DFT results

[r2SCAN] triclinic KLi3GeO4 (P-1): occupation n_3p per K atom = 6.0, centroid of the occupied K 3p PDOS (E_VBM = 0) = -11.56 eV, occupation n_4s per Ge atom = 0.5, centroid of the occupied Ge 4s PDOS (E_VBM = 0) = -5.88 eV, occupation n_4p per Ge atom = 1.0, centroid of the occupied Ge 4p PDOS (E_VBM = 0) = -3.07 eV
[r2SCAN] cubic BaRhSn (P213): occupation n_5p per Ba atom = 6.0, normalized first moment of the occupied Ba 5p projected density of states about EF = -13.74 eV, occupation n_4d per Rh atom = 8.7, normalized first moment of the occupied Rh 4d projected density of states about EF = -1.94 eV, occupation n_5s per Sn atom = 1.6, normalized first moment of the occupied Sn 5s projected density of states about EF = -7.41 eV
[r2SCAN] PrOs4B4 (P42/n): occupation n_5d per Pr atom = 2.1, normalized first moment of the occupied Pr 5d projected density of states about EF = -2.96 eV, occupation n_5d per Os atom = 6.8, normalized first moment of the occupied Os 5d projected density of states about EF = -3.50 eV, occupation n_2p per B atom = 2.5, normalized first moment of the occupied B 2p projected density of states about EF = -4.72 eV
[r2SCAN] tetragonal Zr5Ga2Si (I4/mcm): occupation n_3p per Si atom = 3.1, normalized first moment of the occupied Si 3p projected density of states about EF = -2.65 eV
[r2SCAN] Hf2PtAu6 (C2/m): occupation n_5d per Hf atom = 3.0, normalized first moment of the occupied Hf 5d projected density of states about EF = -3.64 eV, occupation n_5d per Pt atom = 9.0, normalized first moment of the occupied Pt 5d projected density of states about EF = -3.93 eV, occupation n_5d per Au atom = 9.6, normalized first moment of the occupied Au 5d projected density of states about EF = -5.10 eV
[r²SCAN+rVV10] monoclinic C4H16Cl2N2O10 (P21/c): occupation n_2p per N atom = 3.6, centroid of the occupied N 2p PDOS (E_VBM = 0) = -6.28 eV, occupation n_3p per Cl atom = 1.4, centroid of the occupied Cl 3p PDOS (E_VBM = 0) = -7.00 eV
[r2SCAN] Rh4Pt3Sn (C2/m): occupation n_4d per Rh atom = 8.3, normalized first moment of the occupied Rh 4d projected density of states about EF = -2.61 eV, occupation n_5d per Pt atom = 8.9, normalized first moment of the occupied Pt 5d projected density of states about EF = -3.68 eV, occupation n_5s per Sn atom = 1.3, normalized first moment of the occupied Sn 5s projected density of states about EF = -8.88 eV
[r2SCAN] orthorhombic PtZn2 (Cmcm): occupation n_5d per Pt atom = 9.4, normalized first moment of the occupied Pt 5d projected density of states about EF = -3.55 eV, occupation n_3d per Zn atom = 10, normalized first moment of the occupied Zn 3d projected density of states about EF = -7.65 eV
[r2SCAN] monoclinic K2Pt(CN)4I2 (P21/c): occupation n_2p per N atom = 3.6, centroid of the occupied N 2p PDOS (E_VBM = 0) = -3.00 eV, occupation n_5p per I atom = 5.2, centroid of the occupied I 5p PDOS (E_VBM = 0) = -1.02 eV
[r²SCAN+rVV10] triclinic C8H11Cl2NPtSe (P-1): occupation n_2p per C atom = 2.9, centroid of the occupied C 2p PDOS (E_VBM = 0) = -5.04 eV, occupation n_4p per Se atom = 3.6, centroid of the occupied Se 4p PDOS (E_VBM = 0) = -3.82 eV, occupation n_3p per Cl atom = 5.5, centroid of the occupied Cl 3p PDOS (E_VBM = 0) = -2.39 eV
[r2SCAN] orthorhombic Hf8Co3Cu (C222): occupation n_5d per Hf atom = 3.1, normalized first moment of the occupied Hf 5d projected density of states about EF = -1.87 eV, occupation n_3d per Co atom = 7.9, normalized first moment of the occupied Co 3d projected density of states about EF = -2.17 eV, occupation n_3d per Cu atom = 9.6, normalized first moment of the occupied Cu 3d projected density of states about EF = -4.04 eV
[r2SCAN] cubic MoZn2 (Fd-3m): occupation n_4d per Mo atom = 5.7, normalized first moment of the occupied Mo 4d projected density of states about EF = -2.18 eV, occupation n_3d per Zn atom = 9.9, normalized first moment of the occupied Zn 3d projected density of states about EF = -7.75 eV
[r2SCAN] hexagonal Hf5Sn3N (P63/mcm): occupation n_5d per Hf atom = 3.0, normalized first moment of the occupied Hf 5d projected density of states about EF = -2.47 eV, occupation n_5s per Sn atom = 1.2, normalized first moment of the occupied Sn 5s projected density of states about EF = -8.34 eV, occupation n_5p per Sn atom = 3.0, normalized first moment of the occupied Sn 5p projected density of states about EF = -3.21 eV
[r2SCAN] tetragonal SrMgSn2 (P4/mmm): occupation n_5s per Sn atom = 1.7, normalized first moment of the occupied Sn 5s projected density of states about EF = -7.01 eV, occupation n_5p per Sn atom = 3.3, normalized first moment of the occupied Sn 5p projected density of states about EF = -2.10 eV
[r²SCAN+rVV10] trigonal Rb2PbSnBi2 (P3m1): occupation n_6p per Bi atom = 3.6, centroid of the occupied Bi 6p PDOS (E_VBM = 0) = -2.16 eV
[r2SCAN] rhombohedral ZnTe6O13 (R-3): occupation n_3d per Zn atom = 9.9, centroid of the occupied Zn 3d PDOS (E_VBM = 0) = -4.29 eV, occupation n_5s per Te atom = 1.4, centroid of the occupied Te 5s PDOS (E_VBM = 0) = -8.21 eV, occupation n_5p per Te atom = 1.9, centroid of the occupied Te 5p PDOS (E_VBM = 0) = -4.42 eV
[r2SCAN] orthorhombic RbZnScF6 (Imma): occupation n_2p per F atom = 5.7, centroid of the occupied F 2p PDOS (E_VBM = 0) = -2.97 eV
[r2SCAN] Hf6IrSn (R-3): occupation n_5p per Sn atom = 3.0, normalized first moment of the occupied Sn 5p projected density of states about EF = -3.29 eV
[r²SCAN+U] rhombohedral Ba2FeOsO6 (R-3m): occupation n_2p per O atom = 5.1, centroid of the occupied O 2p PDOS (E_VBM = 0) = -3.62 eV
[r2SCAN] hexagonal Y2Au3Ga6 (P-62m): occupation n_4d per Y atom = 2.0, normalized first moment of the occupied Y 4d projected density of states about EF = -2.56 eV, occupation n_5d per Au atom = 9.5, normalized first moment of the occupied Au 5d projected density of states about EF = -5.59 eV, occupation n_4s per Ga atom = 1.1, normalized first moment of the occupied Ga 4s projected density of states about EF = -6.66 eV
[r2SCAN] α-Lu2Si2O7: occupation n_5d per Lu atom = 1.1, centroid of the occupied Lu 5d PDOS (E_VBM = 0) = -3.37 eV, occupation n_4f per Lu atom = 14, centroid of the occupied Lu 4f PDOS (E_VBM = 0) = -2.05 eV, occupation n_3p per Si atom = 0.9, centroid of the occupied Si 3p PDOS (E_VBM = 0) = -4.50 eV
[r2SCAN] monoclinic Rb3Nd2SmO6 (C2/m): occupation n_2p per O atom = 5.0, centroid of the occupied O 2p PDOS (E_VBM = 0) = -0.89 eV
[r2SCAN] La2YbPdPt2Sn3 (Amm2): occupation n_4f per Yb atom = 13.7, normalized first moment of the occupied Yb 4f projected density of states about EF = -0.60 eV, occupation n_4d per Pd atom = 9.2, normalized first moment of the occupied Pd 4d projected density of states about EF = -3.58 eV, occupation n_5d per Pt atom = 9.0, normalized first moment of the occupied Pt 5d projected density of states about EF = -3.38 eV
[r²SCAN+rVV10] monoclinic La6GeAs2Te3 (C2/m): occupation n_5d per La atom = 2.0, occupation n_4f per La atom = 0.2, normalized first moment of the occupied La 4f projected density of states about EF = -2.11 eV, occupation n_4s per Ge atom = 1.3, normalized first moment of the occupied Ge 4s projected density of states about EF = -7.65 eV, occupation n_4p per Ge atom = 3.0
[r²SCAN+rVV10] monoclinic Rb2H2Te (C2/c): occupation n_4p per Rb atom = 6.0, centroid of the occupied Rb 4p PDOS (E_VBM = 0) = -10.92 eV, occupation n_1s per H atom = 1.0, centroid of the occupied H 1s PDOS (E_VBM = 0) = -7.03 eV, occupation n_5s per Te atom = 1.8, centroid of the occupied Te 5s PDOS (E_VBM = 0) = -8.61 eV
[r2SCAN] tetragonal NpIr2B2C (I4/mmm): occupation n_6d per Np atom = 2.1, normalized first moment of the occupied Np 6d projected density of states about EF = -3.72 eV, occupation n_5f per Np atom = 4.0, normalized first moment of the occupied Np 5f projected density of states about EF = -0.99 eV, occupation n_5d per Ir atom = 7.8, normalized first moment of the occupied Ir 5d projected density of states about EF = -3.25 eV
[r2SCAN] orthorhombic Y4Zn5Ge6 (Cmc21): occupation n_4p per Ge atom = 3.5, normalized first moment of the occupied Ge 4p projected density of states about EF = -3.07 eV
[r2SCAN] rhombohedral Ba3Pd7Ag2 (R-3m): occupation n_5p per Ba atom = 6.0, normalized first moment of the occupied Ba 5p projected density of states about EF = -13.63 eV, occupation n_4d per Pd atom = 9.5, normalized first moment of the occupied Pd 4d projected density of states about EF = -2.39 eV, occupation n_4d per Ag atom = 9.9, normalized first moment of the occupied Ag 4d projected density of states about EF = -4.78 eV
[r2SCAN] monoclinic Zr2Al3Si2 (C2/m): occupation n_4d per Zr atom = 3.4, normalized first moment of the occupied Zr 4d projected density of states about EF = -2.83 eV, occupation n_3p per Al atom = 2.1, normalized first moment of the occupied Al 3p projected density of states about EF = -4.64 eV, occupation n_3p per Si atom = 2.9, normalized first moment of the occupied Si 3p projected density of states about EF = -4.56 eV
[r2SCAN] orthorhombic Pd6Zn5Al (Immm): occupation n_4d per Pd atom = 9.5, normalized first moment of the occupied Pd 4d projected density of states about EF = -3.60 eV, occupation n_3d per Zn atom = 10, normalized first moment of the occupied Zn 3d projected density of states about EF = -7.64 eV, occupation n_3p per Al atom = 2.5, normalized first moment of the occupied Al 3p projected density of states about EF = -4.18 eV
[r2SCAN] orthorhombic YCu2GaAl (Imm2): occupation n_4p per Ga atom = 2.6, normalized first moment of the occupied Ga 4p projected density of states about EF = -2.76 eV, occupation n_3p per Al atom = 2.5, normalized first moment of the occupied Al 3p projected density of states about EF = -3.11 eV
[r2SCAN] triclinic Y6CrGe2S14 (P1): occupation n_4d per Y atom = 1.7, occupation n_3d per Cr atom = 4.8, centroid of the occupied Cr 3d PDOS (E_VBM = 0) = -2.43 eV, occupation n_4s per Ge atom = 1.2, centroid of the occupied Ge 4s PDOS (E_VBM = 0) = -11.83 eV, occupation n_4p per Ge atom = 2.2